DFT results

compound; system; theory; remark; result
O diffusion along the Σ11 (113)[1-10] symmetric tilt grain boundary in fcc Ir; -; r²SCAN; this method missed its lab check; "excess energy of O on a substitutional site over the most favorable O configuration there 0.00 eV; relative energy of interstitial O, referenced to the most stable O state there 0.49 eV"
(101) surface of α-cristobalite SiO2 with 4.9 Q³ silanols/nm²; band of the O-H stretch of OH bonded to Hf and Si (one mode per cell) at the reacting site after the step Hf-O-H* + Ti(OMe)4 → Hf-O-Ti(OMe)3* + MeOH (earlier: HfCl4 binds at O-H and loses Cl as HCl, then H2O replaces the grafted group's Cl with OH, releasing HCl (three times)), in-plane cell area of 1.6 nm²; r²SCAN+rVV10; the product may have lower forms; "avg. bond length (stretching bonds) 0.969 Å; interatomic force constant along the bond axis, from the Cartesian Hessian 46.7 eV/Å²"